Computed values

[LDA] LaCr4Al8 (C2/m, No. 12), Pb-for-Al substitution (14-fold site), 1/16 substitution (remark: doubtful: it includes the strain energy of another functional's geometry): ΔE_sub = 1.12 eV